IrPS (P213), uniaxial [001] strain of +2.4%; evGW0@r²SCAN; calculated band gap 2.26 eV
CdSiPSb (I212121); r2SCAN; calculated band gap 0.78 eV
Al2Te5 (aluminum telluride) (Cmc21); DD-RSH-CAM; calculated band gap 1.49 eV
Cd2HgZnTe4 (P3m1), +4.5% shear strain between [0001] and [11-20]; LDA; calculated band gap 0.23 eV
Cd6Te5Se (Cm); TPSSh; calculated band gap 1.26 eV
ScCoIr2B2 (scandium cobalt iridium boride) (Cccm), +2% (010) biaxial strain, out-of-plane dimension fixed; HSE06; calculated band gap 0.00 eV
Al3AsSb2 (I-4m2), +3% axial strain along [001] at fixed cross-section; HSE06; calculated band gap 1.52 eV
Ag2CaSiSTe3 (Cm); BEEF-vdW; calculated band gap 1.14 eV
HfMoGe (Pnma), +4.5% biaxial strain in the (100) plane; HSE06; calculated band gap 0.00 eV
intermetallic BaSc2Ag3 (P4/mmm); r2SCAN; calculated band gap 0.00 eV
intermetallic Co2HfGa (P4/mmm), biaxially strained by -3% in the (001) plane; r2SCAN; calculated band gap 0.00 eV
SrPdH6 (strontium palladium hydride) (R-3m), uniaxial [0001] strain of -2.25%; WC; calculated band gap 1.80 eV
intermetallic VTaNbIr (F-43m); optB88-vdW; calculated band gap 0.00 eV
Ge2S3Se (Pm); DSH; calculated band gap 1.10 eV
AuPd2Sn (P3m1); HSE06; calculated band gap 0.00 eV
intermetallic CoNi3 (R-3m), +2.4% (0001) biaxial strain, out-of-plane dimension fixed; PBEsol+DMFT; calculated band gap 0.00 eV
NaCl-type baria, external pressure of 8 GPa; HSEsol; calculated band gap 2.88 eV; vs experimental value: BaO (rocksalt, Fm-3m) at ambient pressure: band gap = 4.0 eV
LaCo3B2 (lanthanum cobalt boride) (P6/mmm); HSE06; calculated band gap 0.00 eV
Ga3InP2As2 (P3m1), external pressure of 4 GPa; r²SCAN+rVV10; calculated band gap 1.14 eV
LiFeO2 (P2/c); HLE16; calculated band gap 1.51 eV
GaAl3Sb3As (Pmm2), +1.5% biaxial strain in the (100) plane, other dimensions held; PBE0-1/3; calculated band gap 2.26 eV
intermetallic PtAl7 (P-1); HISS; calculated band gap 0.00 eV
Au2Ag3 (C2/m); r2SCAN; calculated band gap 0.00 eV
AlBN2 (R3m), uniaxial [0001] strain of -1.5%; HSE06; calculated band gap 4.30 eV
BaMgCu (P4/nmm); v2-sregTM; calculated band gap 0.00 eV
Cs3La3S3Te2Se (Cm); HSE06; calculated band gap 2.59 eV
Be4CdSSe4 (Imm2); DD-RSH-CAM; calculated band gap 4.10 eV
ZrSHCl (R3m), +2.4% axial strain along [1-100] at fixed cross-section; r²SCAN+D3(BJ); calculated band gap 2.36 eV
intermetallic NiAg5 (Cmmm), biaxially strained by +0.75% in the (001) plane; LDA; calculated band gap 0.00 eV
AlB4N5 (R3m), external pressure of 5 GPa; HSE06; calculated band gap 4.19 eV
intermetallic Mg7ZnSn4 (P-43m); HSE06; calculated band gap 0.00 eV
Co4HfZrGe4 (cobalt hafnium zirconium germanide) (Cmmm); HSE06; calculated band gap 0.00 eV